DFT results

According to DFT (r2SCAN), largely disordered Al₃Ti deposited on a-Al₂O₃, interfacial oxygen 7 nm⁻² (remark: a learned potential made the glass; this method failed its lab check) has an EWF of 3.675 eV. At the DFT (r2SCAN) level, Cu₃Al deposited on a-HfO₂ (remark: a learned potential made the glass; this method failed a lab check: effective work function on HfO₂) shows an EWF of 3.856 eV. At the DFT (r2SCAN) level, Mo₃Ta deposited on a-HfSiO₄ (remark: a learned potential made the glass; this method failed a lab check: effective work function on HfO₂) shows an EWF of 4.221 eV. At the DFT (r2SCAN) level, largely disordered Al3Sr on amorphous Al2O3 with 4.5 O/nm² between them (remark: a learned potential made the glass; this method failed its lab check) shows an EWF of 3.137 eV. According to DFT (r2SCAN), Ru₃Ga deposited on a-ZrO₂ (remark: a learned potential made the glass; this method failed a lab check: effective work function on HfO₂) has an EWF of 4.346 eV. According to DFT (r2SCAN), crystalline MoPt on amorphous Al2O3 with 7 O/nm² between them (remark: a learned potential made the glass; this method failed its lab check) has an EWF of 5.960 eV. At the DFT (r2SCAN) level, crystalline Nb₃MoN₄ deposited on a-ZrO₂, interfacial oxygen 4.5 nm⁻² (remark: a learned potential made the glass; this method failed its lab check) shows an EWF of 4.630 eV. At the DFT (r2SCAN) level, largely disordered Sr₃V deposited on a-HfO₂, interfacial oxygen 2 nm⁻² (remark: a learned potential made the glass; this method failed its lab check) shows an EWF of 3.377 eV. According to DFT (r2SCAN), AuTi deposited on a-SiO₂ (remark: a learned potential made the glass) has an EWF of 4.129 eV, a vacuum work function of the electrode cleaved from the insulator of 4.070 eV and a work per unit area to separate the interface without relaxation of 0.934 J/m2. According to DFT (r2SCAN), crystalline MoVN₂ deposited on a-ZrO₂, interfacial oxygen 2 nm⁻² (remark: a learned potential made the glass; this method failed its lab check) has an EWF of 4.325 eV. At the DFT (r2SCAN) level, largely disordered Ba₃Lu deposited on a-ZrO₂, interfacial oxygen 4.5 nm⁻² (remark: a learned potential made the glass; this method failed its lab check) shows an EWF of 3.462 eV. According to DFT (r2SCAN), crystalline Ir deposited on a-HfO₂ (remark: a learned potential made the glass; this method failed its lab check) has an EWF of 5.057 eV. At the DFT (r2SCAN) level, Fe3W on amorphous Al2O3 (remark: a learned potential made the glass; this method failed a lab check: effective work function on HfO₂) shows an EWF of 4.338 eV. At the DFT (r2SCAN) level, crystalline PdV on amorphous ZrO2 with 2 O/nm² between them (remark: a learned potential made the glass; this method failed its lab check) shows an EWF of 4.195 eV. According to DFT (r2SCAN), crystalline ReTa deposited on a-ZrO₂ (remark: a learned potential made the glass; this method failed its lab check) has an EWF of 3.833 eV. According to DFT (r2SCAN), LaTa deposited on a-Al₂O₃ (remark: a learned potential made the glass; this method failed a lab check: effective work function on HfO₂) has an EWF of 3.385 eV. According to DFT (r2SCAN), Nb₃La deposited on a-Al₂O₃ (remark: a learned potential made the glass; this method failed a lab check: effective work function on HfO₂) has an EWF of 3.416 eV. According to DFT (r2SCAN), crystalline NiW deposited on a-HfSiO₄, interfacial oxygen 7 nm⁻² (remark: a learned potential made the glass; this method failed its lab check) has an EWF of 5.137 eV. At the DFT (r2SCAN) level, NiTc deposited on a-SiO₂ (remark: a learned potential made the glass) shows an EWF of 4.396 eV, a vacuum work function of the electrode cleaved from the insulator of 4.513 eV and a work per unit area to separate the interface without relaxation of 0.873 J/m2. At the DFT (r2SCAN) level, Sc₃Si deposited on a-Al₂O₃ (remark: a learned potential made the glass; this method failed a lab check: effective work function on HfO₂) shows an EWF of 3.445 eV. At the DFT (r2SCAN) level, Cu₃Hf deposited on a-Al₂O₃ (remark: a learned potential made the glass; this method failed a lab check: effective work function on HfO₂) shows an EWF of 4.039 eV. According to DFT (r2SCAN), crystalline CrW deposited on a-Al₂O₃, interfacial oxygen 7 nm⁻² (remark: a learned potential made the glass; this method failed its lab check) has an EWF of 4.935 eV. At the DFT (r2SCAN) level, Tl₃In deposited on a-HfO₂ (remark: a learned potential made the glass; this method failed a lab check: effective work function on HfO₂) shows an EWF of 3.840 eV. At the DFT (r2SCAN) level, Al₃Hf deposited on a-SiO₂ (remark: a learned potential made the glass) shows an EWF of 3.973 eV, a vacuum work function of the electrode cleaved from the insulator of 4.173 eV and a work per unit area to separate the interface without relaxation of 0.817 J/m2. At the DFT (r2SCAN) level, crystalline ScTaN₂ deposited on a-HfO₂, interfacial oxygen 7 nm⁻² (remark: a learned potential made the glass; this method failed its lab check) shows an EWF of 4.632 eV. At the DFT (r2SCAN) level, crystalline Be deposited on a-ZrO₂, interfacial oxygen 2 nm⁻² (remark: a learned potential made the glass; this method failed its lab check) shows an EWF of 3.847 eV. At the DFT (r2SCAN) level, Sb₃Zr deposited on a-HfO₂ (remark: a learned potential made the glass; this method failed a lab check: effective work function on HfO₂) shows an EWF of 4.281 eV. At the DFT (r2SCAN) level, Ir3Ru on amorphous SiO2 (remark: a learned potential made the glass) shows an EWF of 4.649 eV, a vacuum work function of the electrode cleaved from the insulator of 4.987 eV and a work per unit area to separate the interface without relaxation of 0.633 J/m2. At the DFT (r2SCAN) level, crystalline V3AlN4 on amorphous ZrO2 with 4.5 O/nm² between them (remark: a learned potential made the glass; this method failed its lab check) shows an EWF of 4.800 eV. According to DFT (r2SCAN), La3Si on amorphous ZrO2 (remark: a learned potential made the glass; this method failed a lab check: effective work function on HfO₂) has an EWF of 3.556 eV. According to DFT (r2SCAN), crystalline TaWN₂ deposited on a-ZrO₂, interfacial oxygen 2 nm⁻² (remark: a learned potential made the glass; this method failed its lab check) has an EWF of 4.707 eV. According to DFT (r2SCAN), crystalline NbZrC₂ deposited on a-Al₂O₃ (remark: a learned potential made the glass; this method failed its lab check) has an EWF of 3.857 eV.